an isolated pair of neutral Si and Hf atoms, lowest electronic state found, head-on collision, by centre-of-mass energy by scalar-relativistic r2SCAN (remark: not checked against measurements; lacks spin-orbit coupling, which matters here) → minimum approach distance at an energy of 1 eV 1.799 Å, minimum approach distance at an energy of 3 eV 1.714 Å, minimum approach distance at an energy of 10 eV 1.534 Å, minimum approach distance at an energy of 30 eV 1.301 Å, minimum approach distance at an energy of 100 eV 1.035 Å
isolated neutral Fe–W diatomic system, lowest electronic state found, head-on collision, by centre-of-mass energy by scalar-relativistic MP2 (remark: not checked against measurements; lacks spin-orbit coupling, which matters here; less sure, as one determinant describes the pair poorly; far from CCSD(T), as second order isn't enough) → minimum approach distance at an energy of 1 eV 1.426 Å
isolated neutral N–P diatomic system, lowest electronic state found, head-on collision, by centre-of-mass energy by scalar-relativistic Hartree-Fock (remark: not checked against measurements) → minimum approach distance at an energy of 1 eV 1.235 Å, minimum approach distance at an energy of 3 eV 1.190 Å, minimum approach distance at an energy of 10 eV 1.086 Å, minimum approach distance at an energy of 30 eV 0.944 Å, minimum approach distance at an energy of 100 eV 0.729 Å, minimum approach distance at an energy of 300 eV 0.4954 Å
an isolated pair of neutral P and Co atoms, lowest electronic state found, head-on collision, by centre-of-mass energy by scalar-relativistic ωB97M-V (remark: not checked against measurements) → minimum approach distance at an energy of 1 eV 1.596 Å, minimum approach distance at an energy of 3 eV 1.505 Å, minimum approach distance at an energy of 10 eV 1.329 Å, minimum approach distance at an energy of 30 eV 1.119 Å, minimum approach distance at an energy of 100 eV 0.878 Å, minimum approach distance at an energy of 300 eV 0.681 Å
isolated neutral Ni–Bi diatomic system, lowest electronic state found, head-on collision, by centre-of-mass energy by scalar-relativistic CCSD(T) (remark: not checked against measurements; lacks spin-orbit coupling, which matters here) → minimum approach distance at an energy of 10 eV 1.627 Å, minimum approach distance at an energy of 30 eV 1.407 Å, minimum approach distance at an energy of 100 eV 1.147 Å, minimum approach distance at an energy of 300 eV 0.909 Å
isolated neutral B–Ba diatomic system, lowest electronic state found, head-on collision, by centre-of-mass energy by scalar-relativistic Hartree-Fock (remark: not checked against measurements) → minimum approach distance at an energy of 1 eV 2.022 Å, minimum approach distance at an energy of 3 eV 1.814 Å, minimum approach distance at an energy of 10 eV 1.493 Å, minimum approach distance at an energy of 30 eV 1.202 Å, minimum approach distance at an energy of 100 eV 0.900 Å, minimum approach distance at an energy of 300 eV 0.640 Å
isolated neutral Ne–Ga diatomic system, lowest electronic state found, head-on collision, by centre-of-mass energy by scalar-relativistic r2SCAN (remark: not checked against measurements) → minimum approach distance at an energy of 1 eV 1.928 Å, minimum approach distance at an energy of 3 eV 1.627 Å, minimum approach distance at an energy of 10 eV 1.332 Å, minimum approach distance at an energy of 30 eV 1.097 Å, minimum approach distance at an energy of 100 eV 0.858 Å, minimum approach distance at an energy of 300 eV 0.633 Å
isolated neutral Xe–Pb diatomic system, lowest electronic state found, head-on collision, by centre-of-mass energy by scalar-relativistic CCSD(T) (remark: not checked against measurements) → minimum approach distance at an energy of 300 eV 1.065 Å, minimum approach distance at an energy of 1000 eV 0.795 Å, minimum approach distance at an energy of 3000 eV 0.581 Å
isolated neutral C–Hf diatomic system, lowest electronic state found, head-on collision, by centre-of-mass energy by scalar-relativistic PBE0 (remark: not checked against measurements) → minimum approach distance at an energy of 300 eV 0.635 Å, minimum approach distance at an energy of 1000 eV 0.4351 Å, minimum approach distance at an energy of 3000 eV 0.2888 Å
an isolated pair of neutral Ni and Hg atoms, lowest electronic state found, head-on collision, by centre-of-mass energy by scalar-relativistic PBE0 (remark: not checked against measurements) → minimum approach distance at an energy of 1 eV 2.051 Å, minimum approach distance at an energy of 3 eV 1.890 Å, minimum approach distance at an energy of 10 eV 1.650 Å, minimum approach distance at an energy of 30 eV 1.406 Å, minimum approach distance at an energy of 100 eV 1.131 Å, minimum approach distance at an energy of 300 eV 0.888 Å
isolated neutral Na–Ti diatomic system, lowest electronic state found, head-on collision, by centre-of-mass energy by scalar-relativistic ωB97M-V (remark: not checked against measurements) → minimum approach distance at an energy of 1000 eV 0.4104 Å, minimum approach distance at an energy of 3000 eV 0.254 Å
isolated neutral Zr–Rh diatomic system, lowest electronic state found, head-on collision, by centre-of-mass energy by scalar-relativistic ωB97M-V (remark: not checked against measurements) → minimum approach distance at an energy of 1 eV 1.653 Å, minimum approach distance at an energy of 3 eV 1.604 Å, minimum approach distance at an energy of 10 eV 1.492 Å, minimum approach distance at an energy of 30 eV 1.333 Å, minimum approach distance at an energy of 100 eV 1.115 Å, minimum approach distance at an energy of 300 eV 0.905 Å
isolated neutral Kr–Nb diatomic system, lowest electronic state found, head-on collision, by centre-of-mass energy by scalar-relativistic MP2 (remark: not checked against measurements) → minimum approach distance at an energy of 1 eV 2.260 Å, minimum approach distance at an energy of 3 eV 2.039 Å, minimum approach distance at an energy of 10 eV 1.758 Å, minimum approach distance at an energy of 30 eV 1.475 Å, minimum approach distance at an energy of 100 eV 1.166 Å, minimum approach distance at an energy of 300 eV 0.897 Å
isolated neutral In–In atom pair, lowest electronic state found, head-on collision, by centre-of-mass energy by scalar-relativistic Hartree-Fock (remark: not checked against measurements) → minimum approach distance at an energy of 1 eV 2.308 Å, minimum approach distance at an energy of 3 eV 2.091 Å, minimum approach distance at an energy of 10 eV 1.805 Å, minimum approach distance at an energy of 30 eV 1.530 Å, minimum approach distance at an energy of 100 eV 1.244 Å, minimum approach distance at an energy of 300 eV 0.985 Å
isolated neutral V–Bi diatomic system, lowest electronic state found, head-on collision, by centre-of-mass energy by scalar-relativistic CCSD(T) (remark: not checked against measurements; lacks spin-orbit coupling, which matters here; less sure, as one determinant describes the pair poorly) → minimum approach distance at an energy of 30 eV 1.469 Å
isolated neutral Sc–Pt diatomic system, lowest electronic state found, head-on collision, by centre-of-mass energy by scalar-relativistic CCSD(T) (remark: not checked against measurements; lacks spin-orbit coupling, which matters here) → minimum approach distance at an energy of 1 eV 1.657 Å, minimum approach distance at an energy of 3 eV 1.604 Å, minimum approach distance at an energy of 10 eV 1.482 Å, minimum approach distance at an energy of 30 eV 1.308 Å, minimum approach distance at an energy of 100 eV 1.074 Å
isolated neutral S–V diatomic system, lowest electronic state found, head-on collision, by centre-of-mass energy by scalar-relativistic Hartree-Fock (remark: not checked against measurements) → minimum approach distance at an energy of 1 eV 1.728 Å, minimum approach distance at an energy of 3 eV 1.640 Å, minimum approach distance at an energy of 10 eV 1.459 Å, minimum approach distance at an energy of 30 eV 1.209 Å, minimum approach distance at an energy of 100 eV 0.925 Å, minimum approach distance at an energy of 300 eV 0.701 Å
an isolated pair of neutral Al and Xe atoms, lowest electronic state found, head-on collision, by centre-of-mass energy by scalar-relativistic PBE0 (remark: not checked against measurements) → minimum approach distance at an energy of 1000 eV 0.552 Å, minimum approach distance at an energy of 3000 eV 0.3697 Å
isolated neutral Be–Tc diatomic system, lowest electronic state found, head-on collision, by centre-of-mass energy by scalar-relativistic Hartree-Fock (remark: not checked against measurements) → minimum approach distance at an energy of 1 eV 1.967 Å, minimum approach distance at an energy of 3 eV 1.637 Å, minimum approach distance at an energy of 10 eV 1.284 Å, minimum approach distance at an energy of 30 eV 1.025 Å, minimum approach distance at an energy of 100 eV 0.766 Å, minimum approach distance at an energy of 300 eV 0.546 Å
isolated neutral Rh–Tl diatomic system, lowest electronic state found, head-on collision, by centre-of-mass energy by scalar-relativistic LDA (remark: not checked against measurements) → minimum approach distance at an energy of 300 eV 0.994 Å, minimum approach distance at an energy of 1000 eV 0.748 Å, minimum approach distance at an energy of 3000 eV 0.550 Å
isolated neutral Cr–Sr diatomic system, lowest electronic state found, head-on collision, by centre-of-mass energy by scalar-relativistic CCSD(T) (remark: not checked against measurements) → minimum approach distance at an energy of 3000 eV 0.3959 Å
isolated neutral Nb–Sn diatomic system, lowest electronic state found, head-on collision, by centre-of-mass energy by scalar-relativistic CCSD(T) (remark: not checked against measurements) → minimum approach distance at an energy of 1 eV 2.045 Å, minimum approach distance at an energy of 3 eV 1.944 Å, minimum approach distance at an energy of 10 eV 1.754 Å, minimum approach distance at an energy of 30 eV 1.509 Å, minimum approach distance at an energy of 100 eV 1.213 Å
isolated neutral P–Cr diatomic system, lowest electronic state found, head-on collision, by centre-of-mass energy by scalar-relativistic ωB97M-V (remark: not checked against measurements) → minimum approach distance at an energy of 1000 eV 0.4538 Å, minimum approach distance at an energy of 3000 eV 0.2985 Å
isolated neutral Fe–Ba diatomic system, lowest electronic state found, head-on collision, by centre-of-mass energy by scalar-relativistic PBE0 (remark: not checked against measurements) → minimum approach distance at an energy of 1000 eV 0.624 Å, minimum approach distance at an energy of 3000 eV 0.4487 Å
isolated neutral Co–Cu diatomic system, lowest electronic state found, head-on collision, by centre-of-mass energy by scalar-relativistic Hartree-Fock (remark: not checked against measurements) → minimum approach distance at an energy of 3000 eV 0.3771 Å
isolated neutral V–Br diatomic system, lowest electronic state found, head-on collision, by centre-of-mass energy by scalar-relativistic LDA (remark: not checked against measurements) → minimum approach distance at an energy of 1 eV 1.695 Å, minimum approach distance at an energy of 3 eV 1.633 Å, minimum approach distance at an energy of 10 eV 1.489 Å, minimum approach distance at an energy of 30 eV 1.289 Å, minimum approach distance at an energy of 100 eV 1.028 Å, minimum approach distance at an energy of 300 eV 0.792 Å
isolated neutral Ge–Os diatomic system, lowest electronic state found, head-on collision, by centre-of-mass energy by scalar-relativistic PBE0 (remark: not checked against measurements) → minimum approach distance at an energy of 300 eV 0.895 Å, minimum approach distance at an energy of 1000 eV 0.667 Å, minimum approach distance at an energy of 3000 eV 0.494 Å
isolated neutral O–Te diatomic system, lowest electronic state found, head-on collision, by centre-of-mass energy by scalar-relativistic ωB97M-V (remark: not checked against measurements) → minimum approach distance at an energy of 1000 eV 0.4727 Å, minimum approach distance at an energy of 3000 eV 0.3053 Å
isolated neutral Ca–I diatomic system, lowest electronic state found, head-on collision, by centre-of-mass energy by scalar-relativistic r2SCAN (remark: not checked against measurements) → minimum approach distance at an energy of 1000 eV 0.608 Å, minimum approach distance at an energy of 3000 eV 0.4168 Å
an isolated pair of neutral Cr and Ir atoms, lowest electronic state found, head-on collision, by centre-of-mass energy by scalar-relativistic r2SCAN (remark: not checked against measurements; lacks spin-orbit coupling, which matters here) → minimum approach distance at an energy of 1 eV 1.638 Å, minimum approach distance at an energy of 3 eV 1.571 Å, minimum approach distance at an energy of 10 eV 1.441 Å, minimum approach distance at an energy of 30 eV 1.275 Å, minimum approach distance at an energy of 100 eV 1.058 Å
an isolated pair of neutral K and Ir atoms, lowest electronic state found, head-on collision, by centre-of-mass energy by scalar-relativistic r2SCAN (remark: not checked against measurements) → minimum approach distance at an energy of 300 eV 0.845 Å, minimum approach distance at an energy of 1000 eV 0.617 Å, minimum approach distance at an energy of 3000 eV 0.4363 Å
isolated neutral Y–Ta diatomic system, lowest electronic state found, head-on collision, by centre-of-mass energy by scalar-relativistic CCSD(T) (remark: not checked against measurements; lacks spin-orbit coupling, which matters here) → minimum approach distance at an energy of 1 eV 1.920 Å, minimum approach distance at an energy of 3 eV 1.825 Å, minimum approach distance at an energy of 10 eV 1.648 Å, minimum approach distance at an energy of 30 eV 1.439 Å, minimum approach distance at an energy of 100 eV 1.175 Å